According to r²SCAN+rVV10, tricarbonyl(trimethylenemethane)ruthenium adsorbed on a full inhibitor layer of (dimethylamino)trimethylsilane (bound by SiMe3(NMe2) → SiC5H14N* + ½ H2; 0.9 per nm²) on bare NiSi(010) slab cut from the Pnma cell with b as its shortest edge (A = 1.13 nm² per cell) (remark: the slab has a lower form) has a minimum interatomic distance between Ru of the adsorbed molecule and Si of the substrate surface of 2.56 Å, a minimum interatomic distance between C of the adsorbed molecule and Ni of the substrate surface of 1.85 Å, a minimum interatomic distance between C of the adsorbed molecule and Si of the substrate surface of 1.90 Å, a vertical distance of the precursor's Ru above the undisturbed layer's highest heavy atom of -2.5 Å and a net Bader charge on the adsorbed molecule of -1.67 e.